Simulation summary

Formula & Space group & Theory & Bulk modulus [GPa] \\
\hline
CrRhGa & P3m1 & DFT-r2SCAN & 161 \\